Relaxed structures from a DFT study of these cases:
- atomic S on the Nb(110) surface; 1.6 S atoms/nm²
- subsurface interstitial S under the Nb(110) surface; 1.6 S atoms/nm²
- inward diffusion of S at the Nb(110) surface; 1.6 S atoms/nm²
- outward diffusion of S at the Nb(110) surface; 1.6 S atoms/nm²
- the transition state for diffusion of S into the Nb(110) surface; 1.6 S atoms/nm²

They can include metastable forms, forms that only their symmetry keeps from distorting, and reference structures, such as a clean host or a free molecule. Many lattices were held, and may come from another functional. Learned potentials proposed many of the starting structures, and made any amorphous part.

A slab (48 Nb and 1 S atoms), relaxed in rev-vdW-DF2 with the first 16 atoms held:
49
Lattice="8.0564 0 0 -2.6855 7.5957 0 0 0 25.1" pbc="T T F"
Nb 4.028 0 5.5
Nb 6.714 0.949 5.5
Nb 1.343 1.899 5.5
Nb 4.028 2.848 5.5
Nb -1.343 3.798 5.5
Nb 1.343 4.747 5.5
Nb 4.028 5.697 5.5
Nb -1.343 6.646 5.5
Nb 0 0 7.826
Nb 2.686 0.949 7.826
Nb 5.371 1.899 7.826
Nb 0 2.848 7.826
Nb 2.686 3.798 7.826
Nb 5.371 4.747 7.826
Nb 0 5.697 7.826
Nb 2.686 6.646 7.826
Nb 6.715 0.949 10.15
Nb 4.028 2.847 10.15
Nb 6.71 3.8 10.147
Nb 1.343 4.745 10.15
Nb -1.342 6.646 10.15
Nb 1.348 7.592 10.147
Nb 1.344 1.898 10.16
Nb 4.029 5.696 10.155
Nb 2.683 0.948 12.479
Nb 5.373 1.895 12.479
Nb 0.006 2.841 12.478
Nb 2.694 3.803 12.481
Nb 5.371 4.744 12.465
Nb 0.002 5.693 12.479
Nb 2.689 6.641 12.465
Nb 5.366 7.582 12.481
Nb 4.009 0.01 14.769
Nb 6.726 0.942 14.813
Nb 1.346 1.893 14.838
Nb 4.023 2.843 14.812
Nb -1.316 3.775 14.768
Nb 1.351 4.733 14.812
Nb 4.032 5.69 14.824
Nb -1.343 6.648 14.813
Nb 5.375 1.89 16.997
Nb 0.005 5.689 16.997
Nb 2.663 0.961 17.083
Nb 0.032 2.821 17.083
Nb 2.711 3.819 17.134
Nb 5.459 4.68 17.065
Nb 2.607 6.697 17.066
Nb 5.356 7.56 17.135
S 4.035 5.69 18.752

A slab (48 Nb and 1 S atoms), relaxed in rev-vdW-DF2 with the first 16 atoms held:
49
Lattice="8.0564 0 0 -2.6855 7.5957 0 0 0 25.1" pbc="T T F"
Nb 4.028 0 5.5
Nb 6.714 0.949 5.5
Nb 1.343 1.899 5.5
Nb 4.028 2.848 5.5
Nb -1.343 3.798 5.5
Nb 1.343 4.747 5.5
Nb 4.028 5.697 5.5
Nb -1.343 6.646 5.5
Nb 0 0 7.826
Nb 2.686 0.949 7.826
Nb 5.371 1.899 7.826
Nb 0 2.848 7.826
Nb 2.686 3.798 7.826
Nb 5.371 4.747 7.826
Nb 0 5.697 7.826
Nb 2.686 6.646 7.826
Nb 4.03 0.004 10.148
Nb 6.71 3.792 10.147
Nb 1.336 4.739 10.149
Nb 4.02 5.7 10.146
Nb -1.346 6.645 10.148
Nb 6.718 0.956 10.154
Nb 1.348 1.897 10.158
Nb 4.03 2.854 10.168
Nb -0.003 5.699 12.445
Nb 2.685 6.635 12.438
Nb -0.011 0.042 12.478
Nb 2.666 0.966 12.487
Nb 5.363 1.912 12.482
Nb 0.001 2.871 12.504
Nb 2.659 3.78 12.492
Nb 5.339 4.75 12.468
Nb 3.992 0.032 14.71
Nb -1.473 6.627 14.69
Nb 6.682 1.032 14.795
Nb 4.014 2.914 14.819
Nb -1.365 3.864 14.817
Nb 1.295 4.792 14.826
Nb 3.919 5.723 14.831
Nb 1.324 1.874 14.962
S 3.231 1.205 16.75
Nb -0.225 6.231 16.974
Nb 7.739 0.035 17.054
Nb 5.454 2.098 17.138
Nb -0.077 3.14 17.131
Nb 2.625 3.827 17.11
Nb 5.29 4.816 17.125
Nb 2.466 6.722 17.071
Nb 1.471 1.342 18.298

A slab (48 Nb and 1 S atoms), relaxed in rev-vdW-DF2 with the first 16 atoms held:
49
Lattice="8.0564 0 0 -2.6855 7.5957 0 0 0 25.1" pbc="T T F"
Nb 4.028 0 5.5
Nb 6.714 0.949 5.5
Nb 1.343 1.899 5.5
Nb 4.028 2.848 5.5
Nb -1.343 3.798 5.5
Nb 1.343 4.747 5.5
Nb 4.028 5.697 5.5
Nb -1.343 6.646 5.5
Nb 0 0 7.826
Nb 2.686 0.949 7.826
Nb 5.371 1.899 7.826
Nb 0 2.848 7.826
Nb 2.686 3.798 7.826
Nb 5.371 4.747 7.826
Nb 0 5.697 7.826
Nb 2.686 6.646 7.826
Nb 6.667 3.731 10.121
Nb 1.393 4.726 10.087
Nb -1.379 6.686 10.088
Nb 4.035 0.009 10.17
Nb 6.702 0.938 10.211
Nb 1.339 1.924 10.161
Nb 4.022 2.833 10.211
Nb 4.054 5.701 10.161
Nb -0.21 5.398 12.151
Nb 2.711 1.054 12.544
Nb 2.778 6.704 12.544
Nb 0.058 0.03 12.562
Nb 5.403 1.942 12.622
Nb 0.018 2.769 12.564
Nb 2.697 3.861 12.562
Nb 5.292 4.736 12.564
S 0.721 6.714 13.732
Nb 6.861 1.072 15.018
Nb 1.421 1.968 15.008
Nb 4.098 3.026 15.018
Nb -1.275 3.891 14.958
Nb 1.416 4.815 15.017
Nb 4.071 5.791 15.008
Nb -1.3 6.735 15.017
Nb 4.283 0.357 15.418
Nb 0.064 0.123 17.31
Nb 5.537 2.129 17.336
Nb 0.097 3.001 17.271
Nb 2.784 3.896 17.31
Nb 5.486 4.886 17.272
Nb 0.079 5.804 17.272
Nb 2.654 1.091 17.385
Nb 2.833 6.661 17.384

A slab (48 Nb and 1 S atoms), relaxed in rev-vdW-DF2 with the first 16 atoms held:
49
Lattice="8.0564 0 0 -2.6855 7.5957 0 0 0 25.1" pbc="T T F"
Nb 4.028 0 5.5
Nb 6.714 0.949 5.5
Nb 1.343 1.899 5.5
Nb 4.028 2.848 5.5
Nb -1.343 3.798 5.5
Nb 1.343 4.747 5.5
Nb 4.028 5.697 5.5
Nb -1.343 6.646 5.5
Nb 0 0 7.826
Nb 2.686 0.949 7.826
Nb 5.371 1.899 7.826
Nb 0 2.848 7.826
Nb 2.686 3.798 7.826
Nb 5.371 4.747 7.826
Nb 0 5.697 7.826
Nb 2.686 6.646 7.826
Nb -1.334 3.797 10.136
Nb 4.028 5.703 10.137
Nb 6.711 0.951 10.152
Nb 1.346 1.893 10.17
Nb 4.026 2.842 10.156
Nb 1.348 4.744 10.151
Nb -1.335 6.654 10.163
Nb 1.338 7.595 10.17
Nb 5.39 4.767 12.429
Nb 0.001 0.009 12.483
Nb 5.37 1.894 12.468
Nb 0.003 2.838 12.458
Nb 2.688 3.789 12.468
Nb 0.016 5.696 12.482
Nb 2.681 6.641 12.46
Nb 2.681 0.934 12.553
Nb 4.123 2.971 14.727
Nb 6.678 0.962 14.787
Nb -1.288 3.777 14.773
Nb 1.376 4.708 14.785
Nb 4 5.736 14.77
Nb -1.379 6.582 14.839
Nb 1.367 1.827 14.905
Nb 1.279 7.589 14.903
S 3.226 1.695 16.633
Nb 5.547 2.084 17.141
Nb 0.096 2.721 17.131
Nb 2.811 4.014 17.135
Nb 5.429 4.822 17.141
Nb 0.096 5.356 17.092
Nb 2.547 6.686 17.133
Nb 5.024 7.568 17.093
Nb 2.062 0.057 17.775

A slab (48 Nb and 1 S atoms), relaxed in rev-vdW-DF2 with the first 16 atoms held:
49
Lattice="8.0564 0 0 -2.6855 7.5957 0 0 0 25.1" pbc="T T F"
Nb 4.028 0 5.5
Nb 6.714 0.949 5.5
Nb 1.343 1.899 5.5
Nb 4.028 2.848 5.5
Nb -1.343 3.798 5.5
Nb 1.343 4.747 5.5
Nb 4.028 5.697 5.5
Nb -1.343 6.646 5.5
Nb 0 0 7.826
Nb 2.686 0.949 7.826
Nb 5.371 1.899 7.826
Nb 0 2.848 7.826
Nb 2.686 3.798 7.826
Nb 5.371 4.747 7.826
Nb 0 5.697 7.826
Nb 2.686 6.646 7.826
Nb 1.354 4.735 10.125
Nb -1.356 6.651 10.125
Nb 6.695 0.959 10.165
Nb 1.34 1.895 10.161
Nb 4.045 2.831 10.165
Nb -1.332 3.812 10.169
Nb 4.029 5.692 10.16
Nb 1.329 7.575 10.167
Nb 7.983 0.043 12.434
Nb 2.756 3.736 12.434
Nb -0.003 5.687 12.432
Nb 2.675 0.93 12.504
Nb 5.371 1.892 12.529
Nb 0.008 2.852 12.503
Nb 5.376 4.752 12.503
Nb 2.678 6.624 12.503
S 0 5.686 14.836
Nb 4.042 0.009 14.918
Nb 6.636 0.99 14.899
Nb 1.341 1.887 14.923
Nb 4.102 2.781 14.899
Nb 6.698 3.766 14.912
Nb 1.807 4.404 14.909
Nb 4.028 5.682 14.924
Nb -1.812 6.962 14.913
Nb 2.686 0.931 17.206
Nb 5.372 1.883 17.224
Nb 0 2.855 17.207
Nb 5.389 4.742 17.211
Nb -0.009 5.674 17.22
Nb 2.68 6.634 17.202
Nb 7.939 0.051 17.342
Nb 2.783 3.695 17.336

A slab (48 Nb and 1 S atoms), relaxed in rev-vdW-DF2 with the first 16 atoms held:
49
Lattice="8.0564 0 0 -2.6855 7.5957 0 0 0 25.1" pbc="T T F"
Nb 4.028 0 5.5
Nb 6.714 0.949 5.5
Nb 1.343 1.899 5.5
Nb 4.028 2.848 5.5
Nb -1.343 3.798 5.5
Nb 1.343 4.747 5.5
Nb 4.028 5.697 5.5
Nb -1.343 6.646 5.5
Nb 0 0 7.826
Nb 2.686 0.949 7.826
Nb 5.371 1.899 7.826
Nb 0 2.848 7.826
Nb 2.686 3.798 7.826
Nb 5.371 4.747 7.826
Nb 0 5.697 7.826
Nb 2.686 6.646 7.826
Nb 6.72 0.949 10.137
Nb 4.025 2.855 10.136
Nb 1.346 1.895 10.151
Nb -1.338 3.804 10.163
Nb 1.336 4.746 10.171
Nb 4.024 5.698 10.151
Nb -1.341 6.64 10.17
Nb 1.339 7.591 10.155
Nb 5.385 1.917 12.431
Nb 2.683 0.941 12.466
Nb 0.009 2.848 12.485
Nb 2.677 3.791 12.46
Nb 5.367 4.756 12.484
Nb -0.01 5.682 12.55
Nb 2.678 6.639 12.466
Nb 5.368 7.585 12.459
Nb 4.115 0.121 14.721
Nb 6.763 0.929 14.774
Nb 1.369 1.863 14.785
Nb 3.994 2.886 14.774
Nb 6.671 3.737 14.839
Nb 3.985 5.709 14.785
Nb 1.273 4.738 14.901
Nb -1.327 6.58 14.899
S 0.529 6.443 16.621
Nb 2.799 1.161 17.136
Nb 5.418 1.963 17.143
Nb 0.084 2.519 17.092
Nb 2.546 3.833 17.133
Nb 5.03 4.714 17.087
Nb 2.848 6.823 17.137
Nb -2.606 7.481 17.13
Nb -0.619 4.821 17.793
